Calculated properties

Ga4Al3InSb8 (space group #160) was studied in r2SCAN (remark: doubtful: it includes the strain energy of another functional's geometry), where its GaAlSb2–GaInSb2 mixing energy (R3m endmembers as reference) equals 2.508 meV atom⁻¹.